Computed values

| compound | space group | method | remark | result | experimental value |
|---|---|---|---|---|---|
| NdPa₂O₆ | P3̄m1, no. 164 | hybrid DFT (HSE06) | 4f levels left out | calculated lowest direct bandgap 0.95 eV | - |
| Cs₆OCl₄ | R3̄c, no. 167 | hybrid DFT (HSE06) | - | calculated lowest direct bandgap 3.36 eV | - |
| ScIn₃S₆ | R3̄, no. 148 | hybrid DFT (HSE06) | - | calculated lowest direct bandgap 2.29 eV | - |
| Sb₂SiTe₄ | R3̄m, no. 166 | hybrid DFT (HSE06) | - | calculated lowest direct bandgap 0.68 eV; calculated band gap with SOC 0.32 eV | - |
| Ba2CaMgAl2F14 | C2/c | hybrid DFT (HSE06) | - | calculated lowest direct bandgap 9.75 eV | - |
| Cu₂MgIn₂S₅ | C222₁, no. 20 | hybrid DFT (HSE06) | - | calculated lowest direct bandgap 1.58 eV; calculated band gap with SOC 1.57 eV | - |
| SrPt₄P₆ | C2/c, no. 15 | hybrid DFT (HSE06) | - | calculated lowest direct bandgap 0.96 eV; calculated band gap with SOC 0.84 eV | - |
| SrYCuS3 | Cmcm | hybrid DFT (HSE06) | - | calculated lowest direct bandgap 2.52 eV; calculated band gap with SOC 2.29 eV; theoretical density 4.26 g cm⁻³; ΔE vs. competing phases -49 meV per atom | - |
| Sn₂WO₅ | P2₁/c, no. 14 | hybrid DFT (HSE06) | - | calculated lowest direct bandgap 2.90 eV | - |
| Tl₂CN₂ | P1̄, no. 2 | hybrid DFT (HSE06) | - | calculated lowest direct bandgap 2.44 eV; calculated band gap with SOC 2.02 eV | - |
| pyrochlore Pt₂In₂O₇ | - | hybrid DFT (HSE06) | - | calculated lowest direct bandgap 3.83 eV; calculated band gap with SOC 3.59 eV; theoretical density 9.87 g cm⁻³; ΔE vs. competing phases -106 meV per atom | - |
| AgZnGaTe₃ | I4̄2d, no. 122 | hybrid DFT (HSE06) | - | calculated lowest direct bandgap 1.38 eV | - |
| CuGePS | Pmn2₁, no. 31 | DFT (r2SCAN) | - | calculated lowest direct bandgap 0.07 eV | - |
| La10MgTi7O30 | P3 | hybrid DFT (HSE06) | - | calculated lowest direct bandgap 3.88 eV | - |
| Ti3Sn2O10 | Cmm2 | hybrid DFT (HSE06) | - | calculated lowest direct bandgap 3.40 eV; calculated band gap with SOC 3.41 eV | - |
| schafarzikite-type NiSb₂O₄ | - | r2SCAN+U | - | calculated lowest direct bandgap 2.44 eV | - |
| GeSiSe3 | P21/c | hybrid DFT (HSE06) | - | calculated lowest direct bandgap 2.50 eV | - |
| Cs₂Ga₂Sb₂O₇ | P3̄m1, no. 164 | hybrid DFT (HSE06) | - | calculated lowest direct bandgap 4.76 eV; calculated band gap with SOC 4.66 eV | - |
| schafarzikite-type ZnSb₂O₄ | - | hybrid DFT (HSE06) | - | calculated lowest direct bandgap 3.66 eV; calculated band gap with SOC 3.62 eV | - |
| Pb₂O₃ | P2₁/c, no. 14 | hybrid DFT (HSE06) | - | calculated lowest direct bandgap 2.27 eV; calculated band gap with SOC 2.05 eV; theoretical density 9.84 g cm⁻³; ΔE vs. competing phases 28 meV per atom | density 10.05 g/cm³ (298 K) |
| Na₂ZnSnO₄ | P2/m, no. 10 | hybrid DFT (HSE06) | - | calculated lowest direct bandgap 3.46 eV; calculated band gap with SOC 3.44 eV | - |
| BiSbTe₃ | R3m, no. 160 | hybrid DFT (HSE06) | - | calculated lowest direct bandgap 0.55 eV; calculated band gap with SOC 0.09 eV | - |
| Ag2Al2Te3Se | C2 | hybrid DFT (HSE06) | - | calculated lowest direct bandgap 2.07 eV; calculated band gap with SOC 1.91 eV | - |
| In6TeO12 | R-3 | hybrid DFT (HSE06) | - | calculated lowest direct bandgap 2.99 eV; theoretical density 7.19 g cm⁻³ | - |
| Ba₄CaCu₂Cr₄F₂₈ | C2, no. 5 | r2SCAN+U | - | calculated lowest direct bandgap 0.33 eV | - |
| cubic antiperovskite Ca₃BiN | - | hybrid DFT (HSE06) | - | calculated lowest direct bandgap 1.05 eV; calculated band gap with SOC 0.62 eV | - |
| P₂Te₃ | R3̄m, no. 166 | hybrid DFT (HSE06) | - | calculated lowest direct bandgap 0.36 eV | - |
| BiGaSe3 | Ama2 | hybrid DFT (HSE06) | - | calculated lowest direct bandgap 2.01 eV; calculated band gap with SOC 1.48 eV | - |
| CdC4N2H14Br4 | P21/c | hybrid DFT (HSE06) | - | calculated lowest direct bandgap 4.04 eV; calculated band gap with SOC 3.89 eV | - |
| ordered ZnTe₀.₅Se₀.₅ | P4̄m2, no. 115 | hybrid DFT (HSE06) | - | calculated lowest direct bandgap 1.99 eV | ZnTe0.5Se0.5 (alloy, F-43m): band gap 2.3 eV |
| CuPt-ordered Ga₀.₅Al₀.₅As | R3m, no. 160 | hybrid DFT (HSE06) | - | calculated lowest direct bandgap 1.78 eV; calculated band gap with SOC 1.67 eV | - |
| Li₂TeO₄ | P4₁22, no. 91 | hybrid DFT (HSE06) | - | calculated lowest direct bandgap 4.47 eV | - |